Simulation summary

Crystal	Symmetry	Case	Method	Result
Nb2VCr	Cmmm	-	MACE-MPA-0 (machine-learned potential)	elastic modulus C44 8.79 GPa; ν_VRH 0.431
triclinic Ba4Br4Ge	P-1	-	GGA-PBEsol	average volume per atom 42.1 Å^3/atom
Pb2TiSnO6	R3	-	r²SCAN	unit-cell edge length a 5.306 Å; lattice parameter c 20.73 Å
tetragonal Al2BaTe4(100)	P4/nbm	12.7 Å thin film	HSE	calculated lowest direct bandgap 2.677 eV